| Compound | Space group | Theory | Result |
|---|---|---|---|
| Ba2V5O8(PO4)4 | Cm | HSE06 hybrid DFT | computed E_gap 1.54 eV |
| ZrNi2Ir | P4/mmm | r2SCAN meta-GGA | ρλ along the worst axis 16.0 ×10⁻¹⁶ Ω m²; degree of spin polarization of the current -4 % |
| Ca2CdTeO6 | P21/c | r2SCAN meta-GGA | elastic constant C44 72.0 GPa; elastic constant C55 56.4 GPa; elastic constant C66 50.7 GPa; elastic constant C15 -0.1 GPa; elastic constant C25 -8.7 GPa; elastic constant C35 14.8 GPa |
| MgZr2O5 | Cmcm | r2SCAN meta-GGA | G-modulus 63.0 GPa; elastic modulus 166 GPa; Poisson's coefficient ν 0.32; crystallographic density D_x 4.42 g/cm^3; incompressibility K 153 GPa; universal elastic anisotropy (A_U) 0.68 |
| Co2VIn | P4/mmm | r2SCAN meta-GGA | interband contribution to ε_2 at 3 eV 24; interband contribution to ε_2 at 5 eV 10 |
| ScSAt | Pmmn | r2SCAN+rVV10 | energy above hull (E_hull) 0.0 meV per atom; crystallographic density D_x 5.16 g/cm^3; formation enthalpy with spin-orbit coupling -1.694 eV atom⁻¹ |
| C7H8O3S | P212121 | r2SCAN+rVV10 shifted to the HSE06 gap | real part of the refractive index for E ∥ a at 589 nm 1.73; index of refraction for b-polarized light (589 nm) 1.92; real part of the refractive index for E ∥ c at 589 nm 1.78 |
| Li3Ni(BO3)2 | P-1 | r2SCAN+U | n-type DOS effective mass 23 m0; effective density of states for electrons at T = 300 K 2.7e+21 cm⁻³; energy offset of the next same-spin conduction band 0.00 eV; valence-band hole effective mass 20 m0; m_dh* 13 m0; N_V (300 K) 1.2e+21 cm⁻³ |
| Cs3OsO5 | Cmcm | HSE06 hybrid DFT | computed E_gap 1.47 eV |
| CoAl2O4 | Fd-3m | r2SCAN+U | n-type DOS effective mass 9.4 m0; effective density of states for electrons at T = 300 K 7.3e+20 cm⁻³; energy offset of the next same-spin conduction band 0.14 eV; valence-band hole effective mass 4.1 m0; m_dh* 7.3 m0; N_V (300 K) 5e+20 cm⁻³ |
| Fr2NbI2Br4 | I4/mmm | r2SCAN+rVV10 | energy above hull (E_hull) 5 meV per atom; crystallographic density D_x 5.37 g/cm^3; formation enthalpy with spin-orbit coupling -1.417 eV atom⁻¹ |
| ludwigite-type Ni5SnO4(BO3)2 | Pnma | r2SCAN+U | n-type DOS effective mass 0.48 m0; effective density of states for electrons at T = 300 K 8.2e+18 cm⁻³; energy offset of the next same-spin conduction band 0.21 eV; valence-band hole effective mass 3.9 m0; m_dh* 3.9 m0; N_V (300 K) 2e+20 cm⁻³ |
| YMoN3 | Cmcm | r2SCAN meta-GGA | r²SCAN energy gap without spin-orbit interaction 0.94 eV |
| Hf4V2Ga3C3 | C2/c | r2SCAN meta-GGA | occupied Ga 4p band center relative to the Fermi level -2.89 eV; per-atom electron population of the occupied C(2p) states 3.3; occupied C 2p band center relative to the Fermi level -3.93 eV |
| rhombohedral perovskite CsGeI3 | - | r2SCAN+rVV10 | Ge quadrupolar coupling constant C_Q (absolute value) 6.97 MHz; maximum germanium nuclear quadrupole resonance (NQR) frequency 1.16 MHz; V_zz at the I nucleus 46.9 ×10²¹ V/m²; electric field gradient asymmetry η at the iodine nucleus 0.02; I quadrupolar coupling constant C_Q (absolute value) 781 MHz; maximum iodine nuclear quadrupole resonance (NQR) frequency 234 MHz |
| TlAg2CrF8 | P2/m | r2SCAN+U | heat of formation -2.06 eV atom⁻¹ |
| CuRhF5 | C2/c | r2SCAN+U+rVV10 | heat of formation -1.71 eV atom⁻¹ |
| rock-salt EuTe | - | r2SCAN+rVV10 | D(E_F) 0.20 per eV per atom |
| BaCoAgP | P4/nmm | r2SCAN meta-GGA | atomic volume 21.8 Å3/atom |
| MnSc3Se6 | R3 | r2SCAN meta-GGA | per-atom electron population of the occupied Mn(3d) states 5.3; occupied Mn 3d band center relative to the Fermi level -3.26 eV; per-atom electron population of the occupied Sc(3d) states 1.6; per-atom electron population of the occupied Se(4p) states 4.8; occupied Se 4p band center relative to the Fermi level -2.42 eV |
| Tl2CeAcS4 | P2/m | r2SCAN+rVV10 | n-type DOS effective mass 7.4 m0; effective density of states for electrons at T = 300 K 5.1e+20 cm⁻³; energy offset of the next same-spin conduction band 0.00 eV; energy separation to the opposite-spin conduction band minimum 0.38 eV; m_dh* 15 m0; N_V (300 K) 1.5e+21 cm⁻³ |
| GaNpSn2Br8 | P2/m | r2SCAN+rVV10 | computed E_gap 1.83 eV |
| Eu3Ge5 | Cmcm | r2SCAN meta-GGA | per-atom electron population of the occupied Eu(5d) states 1.8; occupied Eu 5d band center relative to the Fermi level -3.13 eV; per-atom electron population of the occupied Eu(4f) states 6.8; occupied Eu 4f band center relative to the Fermi level -0.42 eV; per-atom electron population of the occupied Ge(4s) states 1.3; occupied Ge 4s band center relative to the Fermi level -8.36 eV |
| H3BO3 | P32 | HSE06 hybrid DFT | computed E_gap 8.18 eV |